First-principles data

According to r²SCAN on r²SCAN+rVV10 geometries, a Ta atom (bonded to 5 Cl, and to Si of the surface) of intact adsorbed TaCl5 on clean Si(100)-p(2×2) with buckled dimers (coverage 0.85 per nm²) (remark: partly dissociated, with a bond stretched by over 18%; at best metastable, as a reacted form is lower) has a Bader charge of Ta (ground state) of 2.13 e.
At the r²SCAN on r²SCAN+rVV10 geometries level, a surface Ta atom (bonded to 5 N, and to F of the adsorbate; 0.6 Å below the adsorbate-free surface's top heavy atom; one of 4 alike) beside intact adsorbed MoF6 on bare cubic TaN(100), distorted (coverage 0.65 per nm²) (remark: the thin slab distorts; the surface is metastable, as it has a lower form; at best metastable, as a reacted form is lower) shows a Bader charge of Ta (ground state) of 2.01 e, a Bader charge of Ta (with the core hole, counting its charge) of 1.52 e and a range of the initial-state Ta 4f7/2 shifts over the like atoms (highest less lowest) of 0.07 eV.